Simulation summary

Formula & System & Method & out-of-plane translational kinetic energy of the SiF group at time 103.2 fs [eV] & out-of-plane translational kinetic energy of the SiF group at time 126.07 fs [eV] & out-of-plane translational kinetic energy of the SiF group at time 155.49 fs [eV] \\
\hline
Cl-terminated Si(100)-(2×1) (initially one Cl per dimer atom) with 5.1 Cl atoms per nm² replaced by F & recoil ejection of SiF from the surface, single 8.482 eV recoil event, entire SiF fragment knocked perpendicularly away from the surface, initially held by 3 Si–Si bonds with its Si atom 1.93 Å lower than the highest atom, lateral cell area 1.18 nm², 0 K & r²SCAN molecular dynamics & 1.10 & 0.86 & 0.71 \\